Within DFT (PBE), trigonal NiPt₂Rh (No. 156) is found to have a formation energy of 0.0 eV per atom. Within DFT (PBEsol), orthorhombic W₂GeSi₃ (No. 38) (+1.5% biaxial strain in the (100) plane) is found to have a volume of 14 Å³ per atom. Ge3Si7 (Imm2) (+1.6% biaxial strain in the (001) plane) was studied in GFN1-xTB (tight binding), where its volume equals 23 Å³ per atom. orthorhombic GaSc₂N₃ (No. 71) (+2.4% uniaxial strain along [100]) was studied in DFT (r2SCAN), where its theoretical smallest direct gap equals 2.127 eV. orthorhombic GeSiO₄ (No. 65) (+0.8% uniaxial strain along [100]) was studied in GW (G₀W₀@PBE), where its theoretical smallest direct gap equals 5.489 eV. Within DFT-LDA, orthorhombic ZnMg₃F₈ (No. 47) (remark: doubtful) is found to have a hole mass (harmonic mean over directions) of 2.104 m_e. A two-dimensional crystal of SnGeSe₄ was studied in LAK, where its ionization energy equals 6.0 eV. Within PET-OMAD-S+D3(BJ) (machine-learned potential), cristobalite-type BAsO₄ (No. 82) (+3% uniaxial strain along [110]) is found to have a lowest optical phonon at the zone centre (negative if imaginary) of 206.5 cm⁻¹. Nb2VN3 (C2/m) (+1% biaxial strain in the (001) plane) was studied in DFT (PBEsol), where its volume equals 10 Å³ per atom. Within DFT (r2SCAN), BaSrZr2O6 (P4/mmm) (+2.4% uniaxial strain along [001]) is found to have an electron effective mass of 0.52 electron masses. Within DFT (PBEsol), orthorhombic Cd₂SbTaAs₄ (No. 25) is found to have a volume of 28 Å³ per atom. trigonal In₂GaAs₃ (No. 156) was studied in PBEsol0, where its theoretical band gap equals 0.9 eV.